Simulation summary

We ran r2SCAN meta-GGA on BeZn5S3Te3 in P3m1, No. 156 and found that its minimum optical phonon frequency ω_min at the Γ point (imaginary modes negative) is 31.23 cm⁻¹, its average lattice thermal conductivity at 300 K is 9.301 W m⁻¹ K⁻¹, its lattice thermal conductivity perpendicular to the c axis at 300 K is 10.78 W m⁻¹ K⁻¹ and its average κ_L at 300 K (isotopically pure) is 9.659 W m⁻¹ K⁻¹. When TaV2W2Mo in Amm2, No. 38 is calculated with PET-OMAD-S (machine-learned potential), the atomic volume is 15.1 Å³/atom. We ran r²SCAN+D3(BJ) on BiSbS3 in Pmn2_1, No. 31 (with the lattice vectors of BiSbSe3) and found that its minimum optical phonon frequency ω_min at the Γ point (imaginary modes negative) is -36.14 cm⁻¹. In experiments on KNa2Sb (cubic, Fm-3m), the band gap is 1.0 eV (p-type photocathode). When KNa2Sb in R3m is calculated with DFT (PBEsol), the calculated E_g (direct) is 0.235 eV.